First-principles data

PET-OMat-S (machine-learned potential) predicts that a neutral Mo antisite on the Hf site (6-fold site) in HfMoN2 (P3, trigonal) (36-atom cell, chemical potentials of the pure elements) has a formation enthalpy of 3.2 eV.

MACE-MPA-0+D3(BJ) (machine-learned potential) predicts that a neutral W vacancy (site 1 of 4) in W4S7Se (P3m1) (48-atom cell, from the pure elements) has a formation enthalpy of 4.6 eV.